With rev-vdW-DF2//r2SCAN+rVV10, we obtain for the etch step F2(g) → F (on a further Si) + F (on its neighbour Ge and a further Si), with the surface's Ge-Si parted (the first reaction of F2 near the Ge-Ge back bond of (*Ge)GeF3; once the site has reacted with 2 F2) on Si0.5Ge0.5(100)-2×1 capped with one F per dimer atom (lateral cell area of 1.22 nm²) (remark: r2SCAN+rVV10 missed its lab check on barriers; another bond may react more easily; one random arrangement of the alloy; the saddle may be that of another motion) a ΔE‡ relative to the adsorbed state of 0.03 eV, a transition-state energy relative to the separated reactants of -0.06 eV, a reverse activation barrier, Ea,rev of 5.59 eV and an overall energy barrier (largest energy rise from any state to any later state) of 0.03 eV.
With rev-vdW-DF2//r2SCAN+rVV10, we obtain for the reaction O-SiMe2(NMe2)* + N2H4 → O-SiMe2(NHNH2)* + HNMe2 (co-reactant's ligand exchange; following O-H* + SiMe2(NMe2)2 → O-SiMe2(NMe2)* + HNMe2; the grafted Si is bonded to one O of the surface) on α-cristobalite SiO2(101) with 4.9 single silanols per nm² (1.63 nm² cell) (remark: r2SCAN+rVV10 missed its lab check on barriers; a higher saddle may lie on the way) a transition-state energy relative to the adsorbed state of 1.32 eV, a transition-state energy relative to the separated reactants of 0.47 eV and an activation energy of the reverse reaction starting from the adsorbed products of 0.57 eV.
With RPBE//r2SCAN+rVV10, we obtain for the etch step *HfF4 + HCl(g) → *HfF4-Cl + H (on 1 O) (HCl splitting its H-Cl bond) on amorphous HfO2 (6.7 F nm⁻²) (initial Hf site coordination: 3 O at 1.96/2.03/2.03 Å + 4 F at 2.16/2.18/2.25/2.43 Å, A_cell = 1.19 nm²) (remark: not checked against measurements; a barrierless path may exist; a higher saddle may lie on the way; one patch of a glass that a learned potential made; one site of one small amorphous model; the saddle covers only a later part of the step; the saddle may be that of another motion; the surface is metastable, as it has a lower form) a transition-state energy relative to the initial state of the path of 0.15 eV and a transition-state energy relative to the separated reactants of -0.01 eV.
Calculations on the reaction BuSH → SBu* + H* (by S-H scission; BuSH = butanethiol) on bare Mo(110) (1.12 nm² cell) with rev-vdW-DF2//r2SCAN+rVV10 (remark: r2SCAN+rVV10 missed its lab check on barriers) yield a ΔE‡ (from the adsorbed state) of 0.15 eV and a transition-state energy relative to the separated reactants of -1.70 eV.
With HSE06-D3(BJ)//r2SCAN+rVV10, we obtain for the reaction H* + H* → H2(g) (recombinative desorption) at two neighbouring top atoms (C-H and C-H) on H-terminated 4H-SiC(000-1) (0.98 nm² slab cell) (remark: r2SCAN+rVV10 missed its lab check on barriers; a spin crossing wasn't calculated) a forward reaction barrier, Ea,fwd of 4.72 eV.
Calculations on the reaction Si-H* + SiH3Cl → Si-SiH2Cl* + H2 on Si(100) (2×1) reconstructed surface with every dimer atom capped by one H (lateral cell area: 1.18 nm²) with optB88-vdW//r2SCAN+rVV10 (remark: r2SCAN+rVV10 missed its lab check on barriers) yield a ΔE‡ (from the adsorbed state) of 2.12 eV and a transition-state energy relative to the separated reactants of 1.78 eV.
With RPBE//r2SCAN+rVV10, we obtain for the reaction O-H* + Al(OiPr)3 → O-Al(OiPr)2* + iPrOH (first ligand exchange) on hydroxylated alpha-Al2O3 (0001) surface with 15.3 bridging OH groups per square nanometre (1.37 nm² slab cell) (remark: r2SCAN+rVV10 missed its lab check on barriers) a transition-state energy relative to the adsorbed state of 0.35 eV and a transition-state energy relative to the separated reactants of -0.59 eV.
Calculations on the reaction CoCp(CO)2 → Co(C5H5)(CO)* + CO (CoCp(CO)2 = dicarbonyl(cyclopentadienyl)cobalt) on NH2/NH-terminated amorphous Si3N4 (4.3 NH2/nm², 4.3 NH/nm²) (lateral cell area: 1.16 nm²) with optB88-vdW//r2SCAN+rVV10 (remark: r2SCAN+rVV10 missed its lab check on barriers; a spin crossing wasn't calculated; its edge-sharing tetrahedra may be unusually reactive; its electronic state is in doubt; one patch of a glass that a learned potential made; the slab has a lower form) yield a ΔE‡ (from the adsorbed state) of 1.46 eV and a transition-state energy relative to the separated reactants of 0.65 eV.
Calculations on the reaction H* + H* → H2(g) (recombinative desorption) at the two atoms of one dimer (Si-H and Si-H) on H-covered Si0.75Ge0.25(001)-2×1 (2.41 nm² cell) with HSE06-D3(BJ)//r2SCAN+rVV10 (remark: r2SCAN+rVV10 missed its lab check on barriers; one random arrangement of the alloy) yield a forward reaction barrier, Ea,fwd of 2.64 eV and an activation energy of the reverse reaction starting from the adsorbed products of 0.56 eV.
Calculations on the reaction Mo(PhEt)2 → Mo(PhEt)* + PhEt* (Mo(PhEt)2 = bis(ethylbenzene)molybdenum) at a full inhibitor layer of aniline (bound by aniline → C6H6N* + ½ H2; 4.5 per nm²), less one molecule per cell, on pristine (100) surface of TiN (lateral cell area: 1.78 nm²) with optB88-vdW//r2SCAN+rVV10 (remark: not checked against measurements; from a constrained structure, not a true saddle) yield a ΔE‡ (from the adsorbed state) of 5.38 eV.
Calculations on the ligand transfer F* + SiCl4 → Cl* + SiFCl3, which hands Cl to a top Al atom (originally bonded to 6 F; already with 2 Cl in place of as many F) on α-AlF3(01-12) at its sixfold site (1.92 nm² cell) with RPBE//r2SCAN+rVV10 (remark: r2SCAN+rVV10 missed its lab check on barriers; the products lie above the transition state; the saddle covers only part of the step) yield a ΔE‡ relative to the adsorbed state of 1.09 eV and a transition-state energy relative to the separated reactants of 1.51 eV.
With optB88-vdW//r2SCAN+rVV10, we obtain for the reaction AlH3(NMe3) → AlH2(NMe3)* + H* (AlH3(NMe3) = trihydrido(trimethylamine)aluminium) on bare ruthenium(0001) (lateral cell area: 1.01 nm²) (remark: r2SCAN+rVV10 missed its lab check on barriers) a ΔE‡ (from the adsorbed state) of 0.12 eV and a transition-state energy relative to the separated reactants of -3.77 eV.